With RPBE, we obtain for one Mn adatom on strained Mo(110) (ε_xx = ε_yy = +3%) (remark: the same calculation in r2SCAN+rVV10 missed its lab check on metal adatoms) an adsorption energy referenced to the isolated gas-phase atom (negative if bound) of -2.843 eV.
Calculations on a platinum adatom on rhodium (110) with r²SCAN+rVV10 (remark: this method missed its lab check on metal adatoms; the slab's magnetism may be an artefact) yield an adsorption energy referenced to the isolated gas-phase atom (negative if bound) of -5.959 eV.